| compound | space group | case | method | volume per atom [Å³/atom] |
|---|---|---|---|---|
| Ga7CCl12 | R-3 | at 4 GPa | DFT (LDA) | 18.3 |